DFT results

When a 2D form of Sn<sub>3</sub>HfS<sub>6</sub>Se<sub>2</sub> is calculated with WC (remark: doubtful: it includes the strain energy of another functional's geometry), the mixing energy relative to isostructural Sn<sub>2</sub>S<sub>3</sub>Se and Hf<sub>2</sub>S<sub>3</sub>Se sheets is 45.89 meV/atom. When a 2D form of SnHf<sub>3</sub>S<sub>6</sub>Se<sub>2</sub> is calculated with SCAN (remark: doubtful: it includes the strain energy of another functional's geometry), the mixing energy relative to isostructural Sn<sub>2</sub>S<sub>3</sub>Se and Hf<sub>2</sub>S<sub>3</sub>Se sheets is 39.89 meV/atom.